Calculated properties

At the r²SCAN+rVV10 level, Be₂Zn₅S₇ [R3m, #160] shows an effective mass of electrons of 0.27 m0.

At the DFT (r2SCAN) level, Sc₂STe₂ [Cm, #8] (remark: doubtful: the gap is so narrow that the bands may be inverted) shows an effective mass of electrons of 0.60 m0.

At the r²SCAN+D3(BJ) level, Bi₄O₃Te₃ [R3m, #160] shows an effective mass of electrons of 0.23 m0.

At the HSE06+D3(BJ) level, C₁₂H₈AgN₅Se₃ [C2, #5] (remark: doubtful) shows an effective mass of electrons of 0.79 m0.

At the DFT (r2SCAN) level, Ca₃In₃Si₂TaO₁₄ [P321, #150] shows an effective mass of electrons of 0.52 m0.

According to DFT (r2SCAN), a 2D sheet of InSiTe₃ has an effective mass of electrons of 0.35 m0.

According to DFT (r2SCAN), Cd2Al3GaTe8 [C2] (on the lattice of Mg2Al3GaTe8) has an effective mass of electrons of 0.50 m0.

According to rVV10, C6N6S3 [P21] (at 2 GPa) has an effective mass of electrons of 1.14 m0.